We ran r2SCAN+rVV10 on a Cl atom (in Cl3Hf; bonded to Hf; one of 2 alike) of the adsorbed product of the step O-H* + HfCl4 → O-HfCl3* + HCl on hydroxylated monoclinic HfO2(001), with 7.6 bridging OH per nm² (coverage 0.95 per nm²) (remark: the product may have lower forms) and found that its chlorine–hafnium bond length is 2.38 Å and its vertical offset Δz from the highest non-H atom of the pre-adsorption surface is 2.8 Å.
We ran r2SCAN+rVV10 on a Cl atom (bonded to Hf; one of 4 alike) of intact adsorbed HfCl4 on β-Si3N4(10-10) surface with 4.5 NH2 and 4.5 NH groups per nm² (coverage 0.76 × 10¹⁴ cm⁻²) and found that its chlorine–hafnium bond length is 2.36 Å and its vertical offset Δz from the highest non-H atom of the pre-adsorption surface is 3.1 Å.
We ran r2SCAN+rVV10 on a Cl atom (in Cl3Hf; bonded to Hf, and to Rh of the surface; one of 2 alike) of the adsorbed product of the step HfCl4 → HfCl3* + Cl* on clean Rh(111) (coverage 1.01 × 10¹⁴ cm⁻²) (remark: the product may have lower forms) and found that its chlorine–hafnium bond length is 2.41 Å, its Cl(adsorbate)-Rh(surface) bond distance is 2.52 Å and its vertical offset Δz from the highest non-H atom of the pre-adsorption surface is 2.6 Å.
When a Cl atom (bonded to Hf, and to Si of the surface; one of 2 alike) of intact adsorbed HfCl4 on clean Si-Co-Si trilayer-terminated CoSi2(111) (coverage 0.91 × 10¹⁴ cm⁻²) is calculated with r2SCAN+rVV10 (remark: at best metastable, as a reacted form is lower), the chlorine–hafnium bond length is 2.53 Å, the Cl(adsorbate)-Si(surface) bond distance is 2.32 Å and the vertical offset Δz from the highest non-H atom of the pre-adsorption surface is 2.2 Å.
We ran r2SCAN+rVV10 on a Cl atom (in Cl3Hf; bonded to Hf; one of 3 alike) of the adsorbed product of the step S-H* + HfCl4 → S-HfCl3* + HCl on zinc-blende ZnS(110), with one H2S for each top Zn, a third of them split into SH and H (coverage 0.82 × 10¹⁴ cm⁻²) (remark: the surface is metastable, as it has a lower form; the product may have lower forms) and found that its chlorine–hafnium bond length is 2.35 Å and its vertical offset Δz from the highest non-H atom of the pre-adsorption surface is 1.7 Å.